Simulation summary

| crystal | space group | system | functional | remark | result |
|---|---|---|---|---|---|
| tetragonal CdIn2Se4 | I41/amd, No. 141 | In-site Sn (SnIn), substituted fraction x = 1/8 | r2SCAN+rVV10 | - | substitution energy 1.06 eV |
| WPt2Cu | P4/mmm | (110) surface, 7.8 Å film | LDA | doubtful: it includes the strain energy of another functional's geometry | E_surf 2.92 J/m2 |